crystal & space group & functional & formation energy [eV/atom] \\
\hline
MgMnTe$_{2}$ & #160 & r²SCAN+rVV10 & -0.78 \\
Na2ZnSiS4 & I-4 & HSE06 & -1.07 \\